According to MACE-MPA-0 (machine-learned potential), IrRh$_2$Co$_4$Ni [I4/mmm, No. 139] has an elastic constant C44 of 156.4 GPa, a highest zone-centre vibration of the computed cell of 240.9 cm⁻¹, an energy of mixing from IrRh2Ni5 and IrRh2Co5 in the I4/mmm structure of -6.920 meV/atom, a Poisson's ratio (Hill average) of 0.270, a longitudinal speed of sound in a polycrystal of 5.925 km/s and a transverse speed of sound in a polycrystal of 3.328 km/s.
At the PET-OMAD-S (machine-learned potential) level, Ba$_2$PdSn$_6$ [P$\bar{3}$m1, No. 164] shows an elastic constant C44 of 25.19 GPa, a Poisson's ratio (Hill average) of 0.267, a longitudinal speed of sound in a polycrystal of 3.150 km/s, a transverse speed of sound in a polycrystal of 1.776 km/s and an elastic Debye temperature of 193.9 K.